Computed values

crystal & system & method & remark & transition-state energy referenced to the vapour-phase reactant [eV] \\
\hline
the reaction Cu(acac)2* → Cu(acac)* + acac* on Al-terminated θ-CuAl2(001) precovered with 3.8 CH3 per nm² & 1.83 nm² cell, acac: acetylacetonate & RPBE//rev-vdW-DF2 & the barrier may be far too high, as the path may not begin at the reactant's lowest pose; the surface itself rearranges; the layer rearranges into a higher form than its reference, and a lower one may exist; the search may have missed a lower arrangement of the layer; an earlier saddle may be higher & -0.67 \\
(CH3)2NNH2* decomposition to CH3N(CH2)NH2* + H* over Ru(0001) in the presence of coadsorbed ethylcyclopentadienyl (EtCp) at 1.9 nm⁻² & supercell area of 1.59 nm² & RPBE//rev-vdW-DF2 & any barrier to entering the layer is left out & 1.37 \\
dissociation of adsorbed SiI$_{3}$OC(CH$_{3}$)(CHC(CH$_{3}$)(O)) into adsorbed SiI$_{2}$OC(CH$_{3}$)(CHC(CH$_{3}$)(O)) and an adsorbed I atom on the Si-terminated (111) surface of NiSi$_{2}$ & - & rev-vdW-DF2 & this method missed its lab check & -1.48 \\
elementary step HCHO* → CH$_{2}$* + O* on F-covered Ir(111) with 13.6 preadsorbed F atoms per nm² & slab cell with a surface area of 1.03 nm² & RPBE//rev-vdW-DF2 & the barrier may be too high, as the path starts above the reactants' lowest state; any barrier to entering the layer is left out & 0.98 \\
the reaction Rh(cod)(Cp)* → Rh(cyclo[CH2CH2CHCHCH2CHCHCH])(Cp)* + H* on Rh(111) precovered with 10.2 H per nm² & 1.57 nm² cell, cod: 1,5-cyclooctadiene & r2SCAN+rVV10//rev-vdW-DF2 & the same calculation in rev-vdW-DF2 missed its lab check on clean surfaces' barriers; any barrier to entering the layer is left out; the slab's lower magnetic state isn't used & -0.90 \\
MoSi$_{2}$(112) surface reaction Si$_{2}$H$_{6}$* → SiH$_{3}$SiH$_{2}$* + H* (tetragonal structure, Si-terminated slab, 16.9 at./nm² of preadsorbed Si) & slab cell with a surface area of 1.24 nm² & r2SCAN+rVV10//rev-vdW-DF2 & the same calculation in rev-vdW-DF2 missed its lab check on clean surfaces' barriers; the layer has a lower arrangement that the search missed; the surface itself rearranges; counts from the reactant's rearranged layer & -0.03 \\
elementary step SiI$_{3}$CH$_{3}$* + * → CH$_{3}$* + SiI$_{3}$* on Mo(110) & - & optB88-vdW//rev-vdW-DF2 & the same calculation in rev-vdW-DF2 missed its lab check; it probably has a faster way to split; only an estimate, as no saddle converged; a reactant or product has no intact minimum & -1.13 \\
reaction SiH$_{2}$F$_{2}$(a) → SiHF$_{2}$(a) + H(a) on PtSi(011), Si termination, b < a < c axis convention & - & RPBE//rev-vdW-DF2 & - & 0.46 \\
Br transfer to the surface (SiBr$_{2}$* → SiBr* + Br*) on the Si-terminated C54-TiSi$_{2}$(111) slab with a preadsorbed Si adlayer of 17.6 atoms nm⁻² & slab cell with a surface area of 1.36 nm² & RPBE//rev-vdW-DF2 & the layer has a lower arrangement that the search missed; the barrier may be far too high, as the path may not begin at the reactant's lowest pose; the surface itself rearranges; the layer rearranges into a lower form than its reference; the search may have missed a lower arrangement of the layer & -1.76 \\
reaction Ru(acac)2(CO)2* → Ru(acac)2(CO)* + CO* on Al-terminated RuAl(100) precovered with 1.9 acac per nm² & 1.61 nm² cell, acac: acetylacetonate & r2SCAN+rVV10//rev-vdW-DF2 & the same calculation in rev-vdW-DF2 missed its lab check on clean surfaces' barriers; the barrier may be too high, as the path starts above the reactants' lowest state; the saddle has no imaginary mode on a rigid slab; any barrier to entering the layer is left out & -1.79 \\
the reaction Al(C2H5)2(Cp)* → Al(C2H5)(Cp)* + C2H5* on Al/Ni-terminated NiAl(110) & - & RPBE//rev-vdW-DF2 & - & 0.58 \\
Si$_{2}$H$_{6}$* dissociation to SiH$_{3}$SiH$_{2}$* + H* over the Ru/Si-terminated CsCl-type RuSi(110) slab & - & r2SCAN+rVV10//rev-vdW-DF2 & the same calculation in rev-vdW-DF2 missed its lab check; it probably has a faster way to split & -2.54 \\